Calculated properties

r²SCAN+rVV10 predicts that the band of the O-H stretch of hydrogen-bonded OH bonded to Si (the higher in wavenumber of 2 such; one mode per cell) at the reacting site before the step Ta-O-H* + HfCl4 → Ta-O-HfCl3* + HCl (earlier: TaCl5 binds at O-H and loses Cl as HCl, then H2O replaces the grafted group's Cl with OH, releasing HCl (four times)) on (101) surface of α-cristobalite SiO2 with 4.9 Q³ silanols/nm² (in-plane cell area of 1.6 nm²) (remark: such values missed their lab check in r2SCAN+rVV10) has a harmonic frequency ω of 3619 cm-1 and a harmonic frequency ω of the deuterated analog (D for H) of 2636 cm-1. r²SCAN+rVV10 with HSE06 band edges gives gold substituting for lead (Au_Pb) in galena (PbS) (Fm-3m, No. 225) (remark: this method missed its lab check) a most positive stable charge of 0.00 e and a lowest thermodynamically stable charge state of -1 e. transition-state theory on rev-vdW-DF2 with r²SCAN+rVV10's prefactor gives an isolated Zn atom on Ru(0001) precovered with 1 ML of fcc-site H (remark: the same calculation in r2SCAN+rVV10 missed its lab check on barriers) a hop frequency per pathway in the easiest direction at 25 °C of 1.6e+11 s⁻¹ and a hop frequency per pathway in the easiest direction at 100 °C of 3.5e+11 s⁻¹. DFT-r2SCAN predicts that the asymmetric 37° grain boundary (-3 1 5)/(7 -3 -8) in L10 TiAl (remark: not checked against measurements; sensitive to the k-points) has a grain boundary energy of 1.34 J m⁻². DFT-PBEsol predicts that the band of the antisymmetric deformation of CH3 bonded to Si (6 modes per cell) at the reacting site after the step O-H* + SiMe3(NMe2) → O-SiMe3* + HNMe2 on (110) surface of GaAs with one OH group bonded to each outermost gallium and one hydrogen atom to each outermost arsenic (in-plane cell area of 1.4 nm²) (remark: the product may have lower forms) has an intensity-weighted band centre (harmonic) of 1385 cm-1. DFT-HSE06 predicts that a silicon–boron defect pair (Si_i–B_Si) in diamond cubic Si (Fd-3m, No. 227) (N↑ − N↓ equivalent to 0 μB at q = +1 and 1 μB at q = 0) (remark: one charge is never the lowest (negative U); such values missed their lab check) has an energy released on relaxing charge state +1 from the equilibrium geometry of charge state 0 to its own of 0.72 eV, a Huang-Rhys parameter for charge state +1, from the relaxed geometry of charge state 0 of 25, a ħΩ (charge +1, +1/0 configuration coordinate) of 29 meV, a ħΩ (charge 0, +1/0 configuration coordinate) of 21 meV and a PL band width W(0 K) for hole capture by the 0 state of 0.16 eV. RPBE//rev-vdW-DF2 predicts that the cleavage of adsorbed SiCl4 to adsorbed SiCl3 plus adsorbed Cl on Ni/Si-terminated NiSi(111) precovered to 1.9 dmap per nm² (1.54 nm² cell, dmap: 1-dimethylamino-2-propoxide) (remark: the layer has a lower arrangement that the search missed; DFT didn't follow the whole path; the clean surface's cell may differ in width) has a ΔETS relative to the clean surface (gas-phase reference for both) of 0.71 eV. CCSD(T)//ωB97X-D3(BJ) gives the gas-phase ligand exchange SiCl(CH3)3 + GeH4 → SiH(CH3)3 + GeH3Cl (remark: not checked against measurements) a ΔH_rxn at 298 K of 49.5 kJ/mol. DFT-PBEsol gives a 2-atom Re cluster on θ-TaN(0001), with a full layer of NH in the places of the next N (unreacted with the surface) (remark: the same calculation in r2SCAN+rVV10 missed its lab check; rests on an intact structure that is metastable against reacting with the surface; an idealized termination; the flat form isn't level) a heaped or upright minus flat-lying energy difference of -1.19 eV. DD-PBE0 on HSE06 geometries predicts that vanadium substituting for hafnium in HfSiO4 (I41/amd, No. 141) (charge 0, spin 1/2, about D2d symmetry, nucleus: O with 1 Si at 1.63 Å, 1 Hf at 2.11 Å and 1 V at 2.17 Å, 2.17 Å from the atom with the most spin, mean of 4 alike) has a ¹⁷O hyperfine coupling (Axx + Ayy + Azz)/3 of 6.48 MHz, a ¹⁷O dipolar hyperfine coupling T (A∥ = a_iso + 2T) of 3.81 MHz, a ¹⁷O NQCC of 4.05 MHz and a Voronoi atomic spin population ρ of -0.023 electrons. r²SCAN+rVV10 gives a shorted capacitor of tetragonal (P4mm) BaTiO3 (001) between VN(001) electrodes (16 cation planes thick, ending in TiO2 below and BaO above, rock-salt VN strained to fit the film, abrupt single-domain model, polarized toward the top interface, planes counted from the interface that the polarization points away from) (remark: not checked against measurements) an average Bader charge of the cations in cation plane 13 of 2.29 e, an average Bader charge of the cations in cation plane 14 of 1.56 e, an average Bader charge of the cations in cation plane 15 of 2.27 e and an average Bader charge of the cations in cation plane 16 of 1.55 e. TASK predicts that V_O near the interface of an amorphous Al2O3 layer on bixbyite In2O3(001) (layer: amorphous Al2O3, distance from interface 2: 4.1 Å, bonded atoms: 3 Al) (remark: one site in one model; shallow levels aren't counted; a nearby site is lower; a lower state of another sort isn't counted; a lower structure may be missing) has a charge state stable throughout the bixbyite In2O3 bandgap of 2 e. ωB97X-D3(BJ) predicts that the transition state of the gas-phase oxygen transfer Ir(EtCp)(CO) + N2O → IrO(EtCp)(CO) + N2 (spin multiplicity 1, reaction step 1/2) has a length of the N–O bond that is cleaved in the reaction of 1.25 Å, a N-O Mayer bond order (bond broken by the reaction) of 1.18, a r(Ir–O) for the bond made in the reaction of 2.17 Å and a bond order (Mayer) of the Ir–O bond formed on going from reactants to products of 0.33. HSE06 on r²SCAN geometries gives MgZnO2 (Pmc21) with Mo on 6.25% of the Zn sites (1.3×10²¹ cm⁻³) (ordered alloy, periodic array of neutral dopants, at the undoped r2SCAN lattice, site symmetry 1, no spin-orbit coupling) (remark: not checked against measurements; another form is close in energy, and other methods may prefer it) a computed mean energy of the second-lowest majority-spin Mo d level in the gap above the valence band edge of 3.27 eV, a computed bottom of the second-lowest majority-spin Mo d level in the gap (above the valence band edge) of 3.18 eV, a computed top of the second-lowest majority-spin Mo d level in the gap (above the valence band edge) of 3.40 eV, a filling of the second-lowest majority-spin Mo d level in the gap of 100 % and a share on Mo of the second-lowest majority-spin Mo d level in the gap of 66 %. ωB97X-D3(BJ) gives the product complex of the gas-phase reaction Hf(CH3O)(MeCp)2(CH3) + Si(NH2)4 → Hf(CH3O)(MeCp)(CH3)(NH2) + Si(NH2)3(cyclo[C(CH3)CHCHCHCH]) (singlet; second reactant: a molecular model of an amino group; surface modeled: silicon nitride) a S_rel (298 K, 1 bar, separated reactants as zero) of -208.5 J/(mol K), a Hf–N bond length for the shorter additional bond between the two reactants of 2.40 Å, a Hf-N Mayer bond index for the shorter of the additional bonds between the reactant fragments of 0.48, a length of the longer additional bond between the reactants (Hf-N) of 2.41 Å, a Hf-N Mayer bond index for the longer of the additional bonds between the reactant fragments of 0.40 and a Hirshfeld group charge Q of the atoms originating from the first reactant of -0.18 e. BEEF-vdW on rev-vdW-DF2 geometries gives an ordered monolayer of the alcohol C8H18O (R-OH → RO* + H*, R = octyl, H* on a surface anion) on clean wurtzite ZnO(10-10) (2.98 molecules/nm², 1 per cell) (remark: this kind of calculation missed its lab check; such changes were mostly too negative) a WF shift vs. uncoated substrate (flat-band vacuum-level step) of -0.64 eV. r²SCAN+rVV10 gives a CuGaP2Se6 monolayer isostructural with monolayer CuInP2S6 (relaxed from a polar start, dipole up) (remark: not checked against measurements; another form is lower than the polar one) a distance from 6-fold coordinated gallium to the nearest selenium atom of 2.54 Å, a longest Ga-Se distance for 6-coordinate Ga of 2.73 Å and a r(Cu–Se) at the 3-coordinate Cu site of 2.33 Å. r²SCAN ΔSCF on r²SCAN+rVV10 geometries predicts that a C atom (in C4CoO4; bonded to O and Co, and to Cu of the surface; one of 6 alike) of reacted Co2(CO)8 (split into 2 × C4CoO4 (on Cu)) on pristine Cu(111) (coverage = 1.14/nm2) (remark: not checked against measurements; other products may be lower) has a core-level C 1s binding-energy shift (relative to C bonded to O and Co in gaseous Co2(CO)8, a mean over 6 such atoms, after adding the adsorbate-free surface's work function) of -2.88 eV, an initial-state part of the C 1s shift (relative to C bonded to O and Co in gaseous Co2(CO)8, a mean over 6 such atoms, after adding the adsorbate-free surface's work function) of -0.14 eV and a final-state (screening) part of the C 1s shift (relative to C bonded to O and Co in gaseous Co2(CO)8, a mean over 6 such atoms, after adding the adsorbate-free surface's work function) of -2.74 eV. harmonic transition-state theory on rev-vdW-DF2 predicts that the elementary step CO* -> C* + O* on the Rh(100) surface (remark: this method missed its lab check on barriers) has a log10 of the forward rate coefficient in s⁻¹ at 200 °C of -8.6, a log10 of the forward rate coefficient in s⁻¹ at 300 °C of -5.0, a log10 of the forward rate coefficient in s⁻¹ at 400 °C of -2.5, a log₁₀(k_−1/s⁻¹), reverse step, per site with θ = 1 for each reacting adsorbate, T = 300 °C of -2.8 and a log₁₀ of the surface reaction probability per collision from the gas phase at 300 °C of -2.7. TASK on r²SCAN geometries gives the 4H polytype of SiC (P6₃mc) with magnesium substituted for 2.78% of its carbon atoms (1.3×10²¹ dopants per cm³) (periodic array of neutral dopants, site beside 4 Si (quasi-cubic), at the undoped r2SCAN lattice, site symmetry 1, no spin-orbit coupling) (remark: not checked against measurements) a computed bandgap of the undoped material of 2.955 eV. DFT-HSE06 gives an O vacancy near the interface of amorphous La2O3 on amorphous HfO2 (1.3 Å into the amorphous HfO2 from interface 1, at a site bonded to 3 Hf + 1 La) (remark: one site in one model) a total spin magnetization in charge state 0 of 0.00 Bohr magnetons and a shortest interatomic distance across the vacant site, Hf-La, for charge state q = 0 of 3.40 Å. r²SCAN+rVV10//rev-vdW-DF2 gives the Al(N,N'-dimethylacetamidinate)Cl2 fragment on Al/Sc-terminated Al3Sc(111) (Me-amd: N,N'-dimethylacetamidinate) (remark: the same calculation in rev-vdW-DF2 missed its lab check on binding energies; a pose with a barely broken bond is lower; some starts fell apart, so it may be short-lived) a harmonic-oscillator adsorption free energy at 10 Pa, 200 °C of 0.01 eV and a harmonic-oscillator adsorption free energy at 10 Pa, 300 °C of 0.31 eV. optB88-vdW on rev-vdW-DF2 geometries gives an ordered monolayer of the carboxylic acid C7H5F9O2 (R-COOH → RCOO* + H*, R = 1H,1H,2H,2H-perfluorohexyl, H* on a surface anion) on bare α-Al2O3(0001) (remark: this kind of calculation missed its lab check; at one density or more, includes a rearrangement of the surface; at one density or more, a surface atom has sunk, which raises the work function, and another form may be as low) a surface coverage that minimizes the energy per molecule (out of 2.04, 2.56 and 3.41) of 2.04 molecules/nm². HSE06 on r²SCAN geometries gives an O atom (bonded to 2 In and 2 Zn; 3.98 Å from the defect) at an O vacancy holding one H (charge +1; as H on metal; the missing O was bonded to 2 In and 1 Ga; nearest metals In at 2.0 Å, Ga at 2.0 Å, In at 2.1 Å, Ga at 3.2 Å and Zn at 3.6 Å) in amorphous In-Ga-Zn oxide (In:Ga:Zn = 2:1:2) (remark: such values missed their lab check; a learned potential made the glass; includes a lasting rearrangement of the glass) a ¹⁷O C_Q of 3.05 MHz.